Calculated properties

B2Mn5 in No. 15, on the lattice of Mn5C2; PBEsol; electronic DOS in a window of about ±0.4 eV centered on the Fermi energy: 1.052 states/eV per atom
ordered BaSn0.5Ge0.5O3 in No. 123; rigid-ion Morse (force field); Hill-averaged shear modulus G_H: 96.54 GPa; Hill Young's modulus E_H: 242.8 GPa; elastic modulus C11: 253.4 GPa; elastic modulus C12: 116.8 GPa; elastic modulus C13: 123.0 GPa; elastic modulus C33: 273.1 GPa
Al6CoRu in No. 160; SevenNet-0 (machine-learned potential); Hill-averaged shear modulus G_H: 25.96 GPa; Hill Young's modulus E_H: 70.70 GPa; elastic modulus C11: 135.1 GPa; elastic modulus C12: 74.68 GPa; elastic modulus C13: 61.09 GPa; elastic modulus C33: 109.9 GPa
MnFeSn in Pnma; r2SCAN (remark: doubtful); volume per atom: 16.1 Å3/atom
Al2Rh2Sn in No. 164, on the lattice of Rh2In2Sn; r2SCAN; K_0: 77 GPa
HgCd3S4 in R3m, on the lattice of HgZn3S4; GAM; m_e*: 0.15 m_0
B4CoFe4Pt3 in No. 38; PET-OMat-S (machine-learned potential) (remark: without LO-TO splitting); highest phonon wavenumber at q = 0 (without LO–TO splitting): 542 1/cm
CGeSi in No. 46, at 9 GPa; r2SCAN; distance from silicon to the furthest atom in its first coordination sphere: 1.893 angstrom; dilatation ΔV/V: -7.052 %
TiVMoGa4 in I-4m2; PBEsol; formation enthalpy: -0.30 eV/atom
Be2Hf in No. 191, +2.25% uniaxial strain along [11-20]; GW (G0W0 from PBEsol); calculated bandgap: 0.00 eV
ordered Ba1.5Ca0.5HfO4 in No. 164, on the lattice of Ba3CaGe2O8; r2SCAN0; calculated bandgap: 6.40 eV
AsCu3S3Se in No. 8, -2.25% biaxial strain in the (010) plane, other dimensions held; HSE06 (remark: doubtful); calculated bandgap: 0.60 eV
In2PdRh in No. 123, P4/mmm order with 67% unlike pairs; r2SCAN (remark: doubtful); electronic DOS in a window of about ±0.4 eV centered on the Fermi energy: 0.442 states/eV per atom; energy relative to the Fm-3m ordering: -13.44 meV per atom
BrCdClFK in No. 6, Pm order with 43% unlike pairs; LC-ωPBE; calculated bandgap: 9.93 eV
Au3C6N6NaPd in No. 149, at 8 GPa; r2SCAN; dilatation ΔV/V: -16.70 %
Au6InSb in I4/mmm; OFR2; electronic DOS in a window of about ±0.2 eV centered on the Fermi energy: 0.304 states/eV per atom
LaTlInBiSe4 in P2/m; r2SCAN0; calculated minimum direct band gap: 2.331 eV
ScBiO3 in Cc, +1.5% uniaxial strain along [001]; PBEsol (remark: doubtful); m_h* (harmonic average over directions): 1.905 m_0
Au2CoPd in No. 123; PBEsol (remark: without LO-TO splitting); highest phonon wavenumber at q = 0 (without LO–TO splitting): 218 1/cm
NbSe8SnTa2 in No. 25; r2SCAN+rVV10; electronic DOS in a window of about ±0.4 eV centered on the Fermi energy: 0.548 states/eV per atom
tetragonal AgGaS2, +3.6% biaxial strain in the (100) plane; WC; photon energy at which the absorption coefficient reaches 10 μm⁻¹: 2.317 eV; optical reflectance for 589 nm light: 26.76 %; refractive index at a wavelength of 589 nm: 3.103; extinction coefficient at 589 nm: 0.336; refractive index at a wavelength of 193 nm: 2.232; extinction coefficient at 193 nm: 1.895; vs lab value: unstrained AgGaS2 (chalcopyrite, I-42d): refractive index 2.4
Ga2In4LaPt in No. 123; SCAN+rVV10; electronic DOS in a window of about ±0.2 eV centered on the Fermi energy: 0.271 states/eV per atom
GaRu8 in No. 139, on the lattice of Cu8Ga; HSEsol; electronic DOS in a window of about ±0.2 eV centered on the Fermi energy: 0.479 states/eV per atom
ordered Cd0.625Hg0.375Se0.75Te0.25 in No. 160, -1.5% uniaxial strain along [1-100]; PBEsol; E_strain: 0.726 meV per atom; uniaxial stress σ (positive in tension): -0.561 GPa